DFT results

We ran HSE06 hybrid DFT on a vacancy of Zn in wurtzite ZnO [P63mc] (charge -1, spin 1/2, about Cs symmetry, nucleus: Zn with 4 O at 1.96 to 1.98 Å, 4.82 Å from the atom with the most spin, mean of 2 alike) (remark: the isotropic part lacks core polarization) and found that its a_iso(⁶⁷Zn) is -1.65 MHz and its ⁶⁷Zn dipolar hyperfine coupling T (A∥ = a_iso + 2T) is 0.30 MHz.